First-principles data

HSE run on Ba2MgSb2O8 (C2/m) finished: computed band-gap energy = 3.73 eV
r2SCAN+rVV10 run on hexagonal Ag8Nb9S17F (P63mc) finished: density = 5.60 g/cm³, energy relative to competing phases = 30 meV/atom, cohesive energy per atom = 4.99 eV atom⁻¹
r2SCAN+U run on orthorhombic Gd2CrTaO7 (Imma) finished: density = 8.07 g/cm³, energy relative to competing phases = 46 meV/atom
r²SCAN run on cubic NiRuAl2 (Fm-3m) finished: atomic volume = 12.5 Å^3/atom